Within r2SCAN meta-GGA, CsKKr4Te (No. 187) is found to have a density of 3.36 g/cm³ and a cohesive energy of 0.94 eV/atom.

Ni2CoTeO6 (No. 146) was studied in r2SCAN meta-GGA, where its largest atomic moment equals 2.53 μB, its magnetisation equals 0.00 T and its lead of parallel spins over the best other order equals -19 meV per magnetic atom.

Within HSE06 hybrid DFT, CaMgRhH5 (calcium magnesium rhodium hydride) (No. 44) is found to have a calculated least direct gap of 1.92 eV.

KCuMgSe2 (I-4m2) was studied in r2SCAN meta-GGA, where its volume equals 23.7 Å³ per atom.

scacchite (MnCl2) (No. 166) was studied in PBE0, where its band gap by PBE0 equals 5.39 eV.

NiCuSi (nickel copper silicide) (No. 194) was studied in r2SCAN meta-GGA, where its energy of formation equals -0.27 eV per atom.

Within r2SCAN+D4, TeClF5 (No. 4) is found to have a lattice energy of 42.9 kJ/mol.

Within HSE06 hybrid DFT, Ba2BiInTe5 (barium bismuth indium telluride) (No. 36) is found to have a calculated least direct gap of 1.49 eV.

TiFeCo4Sn2 (P4/mmm) was studied in r2SCAN meta-GGA (remark: the magnetic order is undecided), where its net moment equals 1.00 μB per atom.

Within r2SCAN meta-GGA, Li3MoBr6 (lithium molybdenum bromide) (No. 189) is found to have a net moment of 0.00 μB per atom.

Ca2H(BH4)3 (No. 8) was studied in QSGW, where its least direct gap by QSGW equals 8.76 eV.

Cs2LiCrCl6 (P-3m1) was studied in r2SCAN+U+rVV10, where its net moment equals 0.00 μB per atom.

Within GGA-PBE, the Ni-Pd-Pt compound NiPdPt (No. 186) is found to have a largest atomic moment of 0.95 μB, a magnetisation of 0.42 T, a size of the spin polarisation at Fermi level of 78 % and a lead of parallel spins over the best other order of 23 meV per magnetic atom.

LaCoSi (lanthanum cobalt silicide) (No. 129) was studied in GGA-PBE, where its largest atomic moment equals 0.41 μB, its magnetisation equals 0.06 T, its size of the spin polarisation at Fermi level equals 36 % and its lead of parallel spins over the best other order equals 1 meV per magnetic atom.

the Ir-In compound IrIn4 (No. 139) was studied in r2SCAN meta-GGA, where its net moment equals 0.00 μB per atom.

PaCI (No. 129) (compare: elements) was studied in BEEF-vdW, where its formation energy in BEEF-vdW equals -0.803 eV per atom and its spread of the formation energy over BEEF-vdW's ensemble equals 0.112 eV per atom.